First-principles data

* WZrSSe3 in P3m1: rSCAN (remark: doubtful) mean density of states in a window of roughly ±0.2 eV centred on EF 0.143 states/eV per atom
* MgEu2O3 in Immm, (010) biaxial strain, ε = -2.4%: GGA-PBEsol mean density of states in a window of roughly ±0.2 eV centred on EF 0.550 states/eV per atom, spin polarisation in the vicinity of the Fermi level 88.62 %, maximum site-projected spin moment 6.588 Bohr magnetons, total energy per atom referenced to zero strain 15.05 meV per atom, ⟨σ∥⟩ (tension positive) -7.700 GPa
* ReWS4 in P-6m2: r²SCAN mean density of states in a window of roughly ±0.2 eV centred on EF 0.581 states/eV per atom
* In5N2Sb3 in I-4m2, (001) biaxial strain, ε = -0.8%: revPBE+D3(BJ) mean density of states in a window of roughly ±0.2 eV centred on EF 0.388 states/eV per atom